{"formula": "NiAs-type magnesium selenide", "sg": "#194", "measured": "MgSe (phase not stated): cohesive energy = 662 kJ/mol (heats of formation); MgSe (rock salt, Fm-3m): density = 4.21 g/cm³", "xc": "r²SCAN", "density [g/cm³]": 4.19, "energy above competing phases [meV/atom]": 25, "cohesive energy [eV/atom]": 3.57}